First-principles data

Calculations on orthorhombic HgZn$_4$S$_3$Te$_2$ (Imm2) with PET-OMat-S+D3(BJ) (machine-learned potential) yield a lowest optical phonon at the zone centre (negative if imaginary) of 10.30 cm⁻¹.
Calculations on Li2GeF6 (P-31m) (on the lattice of Li2SnF6) with r²SCAN (remark: doubtful: two programs disagree under PBEsol) yield a lowest optical phonon at the zone centre (negative if imaginary) of 73.49 cm⁻¹.
With MACE-MPA-0 (machine-learned potential), we obtain for tetragonal HfNi$_2$P$_2$ (I4/mmm) a lowest optical phonon at the zone centre (negative if imaginary) of 81.44 cm⁻¹.
Calculations on MgAl2Se4 (I-4) with PET-OMat-S (machine-learned potential) yield a lowest optical phonon at the zone centre (negative if imaginary) of 79.10 cm⁻¹.
With PET-OMat-S (machine-learned potential), we obtain for tetragonal NaMg$_2$AlS$_4$ (I-42m) a lowest optical phonon at the zone centre (negative if imaginary) of 106.4 cm⁻¹.
With PBEsol, we obtain for cubic HfPdNiAl (F-43m) a lowest optical phonon at the zone centre (negative if imaginary) of 92.32 cm⁻¹.
Calculations on hexagonal Ti$_2$NP (P6$_3$/mmc) with HSE06 yield a lowest optical phonon at the zone centre (negative if imaginary) of 169.7 cm⁻¹.
Calculations on hexagonal HfCu$_2$ (P6/mmm) ((0001)-plane biaxial strain: +1.5%) with SG4 yield a lowest optical phonon at the zone centre (negative if imaginary) of 111.6 cm⁻¹.